formula & symmetry & functional & atomic volume [Å³ per atom] \\
\hline
FeCoSi & P3m1, #156 & PBEsol & 11 \\
Li3SbSSe3 & R3m & HSE06 & 31 \\